First-principles data

compound  symmetry  system  theory  remark  result
Au3In  Pmmn  averaged over orientations, single crystal with fully diffuse surfaces, with the a axis shorter than b  r2SCAN with spin–orbit coupling + a Boltzmann size-effect model  not checked against measurements; its bulk resistivity comes from a calculation that missed its lab check  film resistivity ρ at t = 5 nm, T = 295 K 24.1 μΩ-cm; film resistivity ρ at t = 10 nm, T = 295 K 19.2 μΩ-cm; film resistivity ρ at t = 20 nm, T = 295 K 16.7 μΩ-cm; film resistivity ρ at t = 50 nm, T = 295 K 15.3 μΩ-cm
amorphous Al2O3 with 7.2 OH per nm²  -  O atom (bonded to C, and to Al of the surface; accepting an H bond from O) of intact adsorbed acetylacetone (enol), coverage 0.90 per nm²  r2SCAN ΔSCF on r2SCAN+rVV10 geometries  one small patch, and a learned potential made the glass; the surface is metastable, as it has a lower form  binding energy E_b of the oxygen 1s level with respect to the vacuum level of the surface without adsorbates (calibrated to one measured line) 537.96 eV; ΔE_B(O 1s) relative to the substrate line 1.93 eV; ΔBE_initial(O 1s) vs. substrate peak 1.86 eV; O 1s core-level shift from the substrate line (final-state part only) 0.07 eV
amorphous InGaZnO4 with a low mass density of 4.75 g cm⁻³  -  O atom (bonded to 1 In, 1 Ga and 1 Zn; 2.78 Å from the defect) at interstitial H (charge -1; as H on metal; nearest metals Zn at 1.7 Å, In at 1.8 Å, Zn at 2.9 Å, In at 3.2 Å and Ga at 3.3 Å)  LAK on r2SCAN geometries  such values missed their lab check; a learned potential made the glass; usually not the lowest form at this charge  ¹⁷O quadrupolar coupling constant C_Q 4.55 MHz
(101) surface of α-cristobalite SiO2 at a coverage of 4.9 NH2 nm⁻²  -  RuO4 adsorbed, 1.63 nm² slab cell, gas phase at 10 Pa  transition-state theory on rev-vdW-DF2//r2SCAN+rVV10  not checked against measurements; the slab has a lower form; the surface is metastable, as it has a lower form  log10 of the equilibrium site occupancy (fraction of sites) by the intact molecule at 250 °C, neglecting reactions -9.3
(001) face of bare monoclinic WO3  -  ordered monolayer of the sulfonic acid C18H38O3S (R-SO3H → RSO3* + H*, R = octadecyl, H* on a surface anion), grafting density 1.84 molecules/nm², 1 per simulation cell  rev-vdW-DF2  protons moved, so the layer isn't quite the equation's product  number of gauche defects in the tails 0 per cell; average number of bonds to the surface 1 per molecule; O–W adsorption bond length (O of the molecule, W of the surface) 2.27 Å
tetragonal HfO2 in P42/nmc with Y at 6.25% of the cation sites, compensating O vacancies at 1.56% and non-compensating O vacancies at 3.12% of the O sites  -  no applied stress, one SQS realization with cell contents Hf30Y2O61  PBEsol  not checked against measurements  calculated band gap (counting any defect levels) 1.01 eV
Ta2N  P-31m  Al_i migration  HSE06 on r2SCAN geometries  not checked against measurements; a hybrid on so coarse a k-mesh is unreliable in a metal  migration energy in the (001) plane 1.93 eV
amorphous In-Ga-Zn oxide (In:Ga:Zn = 5:1:6)  -  O atom (bonded to 4 Zn; 3.49 Å from the defect) at an O vacancy (charge 0; the missing O was bonded to 2 In and 2 Zn; nearest metals Zn at 2.1 Å, In at 2.3 Å, Zn at 2.3 Å, In at 2.5 Å and Zn at 2.9 Å)  LAK on r2SCAN geometries  such values missed their lab check; a learned potential made the glass; it may ionize in a larger cell  ¹⁷O quadrupolar coupling constant C_Q -3.29 MHz